Computed values

| Formula | Space group | Case | Method | Remark | Result |
|---|---|---|---|---|---|
| GeTe (germanium(II) telluride) | R3m, rhombohedral | polar rhombohedral, pulled along [101̄1], all other stress components relaxed to zero | DFT-r2SCAN | - | transverse strain ε⊥ orthogonal to [1̄21̄0] and the load under an applied tensile strain of 13.8% -0.2 %; transverse strain ε⊥ orthogonal to [1̄21̄0] and the load under an applied tensile strain of 15% -0.1 %; transverse strain ε⊥ orthogonal to [1̄21̄0] and the load under an applied tensile strain of 17.5% 0.5 % |
| AlAs (aluminium arsenide) | F4̄3m, cubic | [100] tensile test at a constant confining pressure of 4 GPa, other stresses relaxed, stress and strain measured from the hydrostatically compressed state | DFT-r2SCAN | - | [010] lateral strain at a longitudinal tensile strain of 15% -4.2 %; [010] lateral strain at a longitudinal tensile strain of 17.5% -4.6 %; [010] lateral strain at a longitudinal tensile strain of 20% -5.0 %; [010] lateral strain at a longitudinal tensile strain of 22.5% -5.4 %; [010] lateral strain at a longitudinal tensile strain of 25% -5.6 % |
| NbSi₂ (niobium disilicide) | P6₂22, hexagonal | C40-type structure, tensile axis [0001], uniaxial stress state | DFT-r2SCAN | - | transverse strain ε⊥ orthogonal to [21̄1̄0] and the load under an applied tensile strain of 15% -2.2 % |
| Ru (elemental ruthenium) | P6₃/mmc, hexagonal | tensile loading in the [21̄1̄3] direction, uniaxial stress state | DFT-r2SCAN | past the first instability in r2SCAN | [011̄0] lateral strain at a longitudinal tensile strain of 7.5% -1.3 %; [011̄0] lateral strain at a longitudinal tensile strain of 8.8% -1.4 %; [011̄0] lateral strain at a longitudinal tensile strain of 10% -1.6 %; [011̄0] lateral strain at a longitudinal tensile strain of 11.1% -1.7 %; [011̄0] lateral strain at a longitudinal tensile strain of 12.5% -1.8 %; [011̄0] lateral strain at a longitudinal tensile strain of 15% -1.9 % |
| PtAl₂ (platinum dialuminide) | Fm3̄m, cubic | fluorite structure, uniaxial tension along [221], all other stress components relaxed | DFT-r2SCAN | past the first instability in r2SCAN | transverse strain ε⊥ orthogonal to [11̄0] and the load under an applied tensile strain of 25% -13.8 %; transverse strain ε⊥ orthogonal to [11̄0] and the load under an applied tensile strain of 27.5% -13.6 %; transverse strain ε⊥ orthogonal to [11̄0] and the load under an applied tensile strain of 30% -13.4 %; transverse strain ε⊥ orthogonal to [11̄0] and the load under an applied tensile strain of 32.5% -12.8 % |
| Si (elemental silicon) | P6₃/mmc, hexagonal | hexagonal-diamond structure, in tension along [10-10], other stresses relaxed | DFT-r2SCAN | - | transverse strain ε⊥ orthogonal to [1̄21̄0] and the load under an applied tensile strain of 15% -1.8 %; transverse strain ε⊥ orthogonal to [1̄21̄0] and the load under an applied tensile strain of 17.5% -2.2 %; transverse strain ε⊥ orthogonal to [1̄21̄0] and the load under an applied tensile strain of 20% -2.7 %; transverse strain ε⊥ orthogonal to [1̄21̄0] and the load under an applied tensile strain of 22.5% -3.3 %; transverse strain ε⊥ orthogonal to [1̄21̄0] and the load under an applied tensile strain of 25% -3.8 %; transverse strain ε⊥ orthogonal to [1̄21̄0] and the load under an applied tensile strain of 27.5% -4.7 % |
| NbC | Fm-3m | in tension along [100], other stresses relaxed | DFT-r2SCAN | - | [010] lateral strain at a longitudinal tensile strain of 1% -0.2 %; [010] lateral strain at a longitudinal tensile strain of 2.5% -0.4 %; [010] lateral strain at a longitudinal tensile strain of 5% -0.7 % |
| Re | P63/mmc | in tension along [10-10], other stresses relaxed | DFT-r2SCAN | in r2SCAN the structure is unstable, or nearly so, even before it's strained | transverse strain ε⊥ orthogonal to [1̄21̄0] and the load under an applied tensile strain of 1% -0.2 %; transverse strain ε⊥ orthogonal to [1̄21̄0] and the load under an applied tensile strain of 2.5% -0.6 %; transverse strain ε⊥ orthogonal to [1̄21̄0] and the load under an applied tensile strain of 5% -1.3 %; transverse strain ε⊥ orthogonal to [1̄21̄0] and the load under an applied tensile strain of 7.5% -2.0 %; transverse strain ε⊥ orthogonal to [1̄21̄0] and the load under an applied tensile strain of 10% -2.8 %; transverse strain ε⊥ orthogonal to [1̄21̄0] and the load under an applied tensile strain of 12.5% -3.6 % |
| Mo | Im-3m | ordered alloy with Nb on 1 of 16 Mo sites, neutral Mo15Nb cell of symmetry Pm-3m, in tension along [100], other stresses relaxed | DFT-r2SCAN | - | [010] lateral strain at a longitudinal tensile strain of 15% -4.1 %; [010] lateral strain at a longitudinal tensile strain of 17.5% -5.0 % |
| NbAl₃ (niobium trialuminide) | I4/mmm, tetragonal | D022 structure, uniaxial tension along [001] at a constant hydrostatic pressure of 8 GPa, all other stress components relaxed, stress and strain measured from the hydrostatic state | DFT-r2SCAN | - | transverse strain ε⊥ orthogonal to [100] and the load under an applied tensile strain of 15% -1.5 %; transverse strain ε⊥ orthogonal to [100] and the load under an applied tensile strain of 17.5% -1.6 % |
| CdTe (cadmium(II) telluride) | F4̄3m, cubic | compressed along the [100] axis, cell otherwise free to relax | DFT-r2SCAN | - | lateral strain ε_lat parallel to [010] at 0.8% axial shortening 0.3 %; lateral strain ε_lat parallel to [010] at 2% axial shortening 0.8 %; lateral strain ε_lat parallel to [010] at 4% axial shortening 1.7 %; lateral strain ε_lat parallel to [010] at 6% axial shortening 2.5 %; lateral strain ε_lat parallel to [010] at 8% axial shortening 3.4 %; lateral strain ε_lat parallel to [010] at 10% axial shortening 4.2 % |
| TiN | Fm-3m | ordered alloy with Ir on 1 of 8 Ti sites, neutral Ti7IrN8 cell of symmetry Fm-3m, in tension along [100], other stresses relaxed | DFT-r2SCAN | - | transverse strain ε⊥ orthogonal to [010] and the load under an applied tensile strain of 27.5% -4.2 % |
| W (wolfram) | Im3̄m, cubic | ordered Bi-for-W substitution (1 per 16 W sites), charge-neutral W₁₅Bi cell with Pm-3m symmetry, uniaxial tensile loading along [100], all other stress components relaxed to zero | DFT-r2SCAN | - | transverse strain ε⊥ orthogonal to [010] and the load under an applied tensile strain of 1% -0.3 %; transverse strain ε⊥ orthogonal to [010] and the load under an applied tensile strain of 2.5% -0.8 %; transverse strain ε⊥ orthogonal to [010] and the load under an applied tensile strain of 5% -1.6 %; transverse strain ε⊥ orthogonal to [010] and the load under an applied tensile strain of 7.5% -2.3 %; transverse strain ε⊥ orthogonal to [010] and the load under an applied tensile strain of 10% -3.1 %; transverse strain ε⊥ orthogonal to [010] and the load under an applied tensile strain of 12.5% -4.0 % |
| CoAl (cobalt monoaluminide) | Pm3̄m, cubic | tensile loading in the [221] direction, uniaxial stress state | DFT-r2SCAN | run without spin, though a magnetic state lies lower at the highest stress; past the first instability in r2SCAN | transverse strain ε⊥ orthogonal to [11̄0] and the load under an applied tensile strain of 17.5% -3.8 %; transverse strain ε⊥ orthogonal to [11̄0] and the load under an applied tensile strain of 20% -4.4 %; transverse strain ε⊥ orthogonal to [11̄0] and the load under an applied tensile strain of 22.5% -4.9 %; transverse strain ε⊥ orthogonal to [11̄0] and the load under an applied tensile strain of 25% -5.5 %; transverse strain ε⊥ orthogonal to [11̄0] and the load under an applied tensile strain of 27.5% -6.2 %; transverse strain ε⊥ orthogonal to [11̄0] and the load under an applied tensile strain of 30% -6.9 % |
| Ti₅Si₃ (pentatitanium trisilicide) | P6₃/mcm, hexagonal | Mn₅Si₃ prototype, [101̄0] tensile loading, all other stresses zero | DFT-r2SCAN | - | [1̄21̄0] lateral strain at a longitudinal tensile strain of 15% -4.0 %; [1̄21̄0] lateral strain at a longitudinal tensile strain of 17.5% -4.7 % |
| In2O3 | Ia-3 | bixbyite-type structure, in tension along [111], other stresses relaxed | DFT-r2SCAN | - | transverse strain ε⊥ orthogonal to [21̄1̄] and the load under an applied tensile strain of 13.3% -3.4 %; transverse strain ε⊥ orthogonal to [21̄1̄] and the load under an applied tensile strain of 15% -3.7 %; transverse strain ε⊥ orthogonal to [21̄1̄] and the load under an applied tensile strain of 17.5% -3.9 % |
| SiC (carborundum) | F4̄3m, cubic | tensile loading in the [221] direction, uniaxial stress state | DFT-r2SCAN | - | transverse strain ε⊥ orthogonal to [11̄0] and the load under an applied tensile strain of 1% -0.2 %; transverse strain ε⊥ orthogonal to [11̄0] and the load under an applied tensile strain of 2.5% -0.6 %; transverse strain ε⊥ orthogonal to [11̄0] and the load under an applied tensile strain of 5% -1.1 %; transverse strain ε⊥ orthogonal to [11̄0] and the load under an applied tensile strain of 7.5% -1.7 %; transverse strain ε⊥ orthogonal to [11̄0] and the load under an applied tensile strain of 10% -2.2 %; transverse strain ε⊥ orthogonal to [11̄0] and the load under an applied tensile strain of 12.5% -2.7 % |
| CuI | F-43m | in tension along [100], other stresses relaxed | DFT-r2SCAN | past the first instability in r2SCAN | [010] lateral strain at a longitudinal tensile strain of 45% -9.8 %; [010] lateral strain at a longitudinal tensile strain of 47.5% -10.0 %; [010] lateral strain at a longitudinal tensile strain of 50% -10.1 %; [010] lateral strain at a longitudinal tensile strain of 52.5% -10.1 %; [010] lateral strain at a longitudinal tensile strain of 55% -10.2 %; [010] lateral strain at a longitudinal tensile strain of 57.5% -10.3 % |
| MgF2 | P42/mnm | rutile-type structure, in tension along [110], other stresses relaxed | DFT-r2SCAN | past the first instability in r2SCAN | transverse strain ε⊥ orthogonal to [001] and the load under an applied tensile strain of 10% 0.0 %; transverse strain ε⊥ orthogonal to [001] and the load under an applied tensile strain of 12.5% 0.1 %; transverse strain ε⊥ orthogonal to [001] and the load under an applied tensile strain of 15% 0.2 %; transverse strain ε⊥ orthogonal to [001] and the load under an applied tensile strain of 17.5% 0.3 % |
| Pt (platinum) | Fm3̄m, cubic | tensile loading in the [111] direction, uniaxial stress state | DFT-r2SCAN | a lower, probably false magnetic state was set aside; past the first instability in r2SCAN | transverse strain ε⊥ orthogonal to [11̄0] and the load under an applied tensile strain of 5% -1.7 %; transverse strain ε⊥ orthogonal to [11̄0] and the load under an applied tensile strain of 7.5% -2.3 %; transverse strain ε⊥ orthogonal to [11̄0] and the load under an applied tensile strain of 10% -2.8 %; transverse strain ε⊥ orthogonal to [11̄0] and the load under an applied tensile strain of 12.5% -3.2 %; transverse strain ε⊥ orthogonal to [11̄0] and the load under an applied tensile strain of 15% -3.6 %; transverse strain ε⊥ orthogonal to [11̄0] and the load under an applied tensile strain of 17.5% -3.9 % |
| Hf | P63/mmc | in tension along [10-10], other stresses relaxed | DFT-r2SCAN | past the first instability in r2SCAN | transverse strain ε⊥ orthogonal to [1̄21̄0] and the load under an applied tensile strain of 7.5% -2.2 %; transverse strain ε⊥ orthogonal to [1̄21̄0] and the load under an applied tensile strain of 10% -3.3 %; transverse strain ε⊥ orthogonal to [1̄21̄0] and the load under an applied tensile strain of 12.5% -4.7 %; transverse strain ε⊥ orthogonal to [1̄21̄0] and the load under an applied tensile strain of 15% -6.0 %; transverse strain ε⊥ orthogonal to [1̄21̄0] and the load under an applied tensile strain of 17.5% -7.3 %; transverse strain ε⊥ orthogonal to [1̄21̄0] and the load under an applied tensile strain of 20% -8.7 % |
| TiSi₂ (titanium disilicide) | Cmcm, orthorhombic | C49-type, a < c < b, tensile loading in the [001] direction, all other stress components zero | DFT-r2SCAN | past the first instability in r2SCAN | [100] lateral strain at a longitudinal tensile strain of 15% -3.9 %; [100] lateral strain at a longitudinal tensile strain of 17.5% -4.7 %; [100] lateral strain at a longitudinal tensile strain of 20% -5.5 %; [100] lateral strain at a longitudinal tensile strain of 22.5% -6.8 % |
| GaSb (gallium(III) antimonide) | F4̄3m, cubic | tensile loading in the [111] direction, uniaxial stress state | DFT-r2SCAN | - | transverse strain ε⊥ orthogonal to [11̄0] and the load under an applied tensile strain of 1% -0.2 %; transverse strain ε⊥ orthogonal to [11̄0] and the load under an applied tensile strain of 2.5% -0.4 %; transverse strain ε⊥ orthogonal to [11̄0] and the load under an applied tensile strain of 5% -0.7 %; transverse strain ε⊥ orthogonal to [11̄0] and the load under an applied tensile strain of 7.5% -1.0 %; transverse strain ε⊥ orthogonal to [11̄0] and the load under an applied tensile strain of 10% -1.2 %; transverse strain ε⊥ orthogonal to [11̄0] and the load under an applied tensile strain of 12.5% -1.4 % |
| ZrO₂ (zirconium(IV) oxide) | P4₂/nmc, tetragonal | tetragonal structure, uniaxial tension along [110], other stresses relaxed | DFT-r2SCAN | past the first instability in r2SCAN | transverse strain ε⊥ orthogonal to [001] and the load under an applied tensile strain of 20% -5.1 %; transverse strain ε⊥ orthogonal to [001] and the load under an applied tensile strain of 22.5% -5.7 %; transverse strain ε⊥ orthogonal to [001] and the load under an applied tensile strain of 25% -6.3 %; transverse strain ε⊥ orthogonal to [001] and the load under an applied tensile strain of 27.5% -6.9 %; transverse strain ε⊥ orthogonal to [001] and the load under an applied tensile strain of 30% -7.4 %; transverse strain ε⊥ orthogonal to [001] and the load under an applied tensile strain of 32.5% -8.0 % |